Simulation summary

With DD-PBE0 on HSE06 geometries, we obtain for Ge substituting for La next to interstitial O (Ge_La–O_i) in hexagonal lanthanum(III) oxide (space group P-3m1, No. 164) (charge 0, spin 1/2, about C1 symmetry, nucleus: La with 7 O at 2.36 to 2.72 Å, 2.63 Å from the atom with the most spin) (remark: this charge is never the stable one; the isotropic part lacks core polarization) an isotropic HFCC for lanthanum-139 of -10.8 MHz and a ¹³⁹La dipolar hyperfine term A_dip (A∥ = A_iso + 2A_dip) of -1.06 MHz.